First-principles data

WCu5 (space group Amm2), -4.5% biaxial strain in the (100) plane, other dimensions held by GGA-PBEsol -> density of states within about 0.2 eV of the Fermi energy 0.501 states/eV per atom, E_strained − E_unstrained 83.87 meV atom⁻¹, mean in-plane stress σ_∥ (positive = tensile) -27.41 GPa
V4CuNi3 (space group Fmm2), +1.5% biaxial strain in the (001) plane, other dimensions held by r²SCAN -> density of states within about 0.2 eV of the Fermi energy 1.145 states/eV per atom, E_strained − E_unstrained 7.642 meV atom⁻¹, mean in-plane stress σ_∥ (positive = tensile) 6.822 GPa